Simulation summary

trigonal Zr2TiNb3N6 (space group P3m1), point defect C_N (site 3 of 6), sublattice concentration 1/24 by DFT-HSE06 (remark: doubtful: it includes the strain energy of another functional's geometry) -> substitutional energy 1.56 eV
MoO3-II (space group P21/m), Ag substituting for Mo, 1 in 8 by rVV10 -> substitutional energy 12.36 eV